First-principles data

r²SCAN+rVV10 predicts that the etch step (*Si)(*SiH)2Si(OH) + OH(g) → Si-O-Si, with the radical bridging the two atoms whose bond has parted (OH• breaking the Si-Si chain bond) on Si(110) with one H on each top Si atom (periodic surface cell, 1.25 nm² in area) has a d_Si-O (new bond, product) of 1.75 Å. r²SCAN+rVV10 predicts that the reaction Sn-O-H* + SiCl4 → Sn-O-SiCl3* + HCl (next cycle's ligand exchange; following O-H* + SnCl4 → O-SnCl3* + HCl and then O-SnCl3* + H2O → O-SnCl2(OH)* + HCl and then O-SnCl2(OH)* + H2O → O-SnCl(OH)2* + HCl and then O-SnCl(OH)2* + H2O → O-Sn(OH)3* + HCl; the grafted Sn is bonded to one O and one OH of the surface) on low-cristobalite SiO2(101) carrying 4.9 single (Q³) SiOH groups per 100 Å² (simulation box cross-sectional area: 1.63 nm2) (remark: the starting surface has a lower form) has an equilibrium length of the product's newly created Si-O bond of 1.59 Å.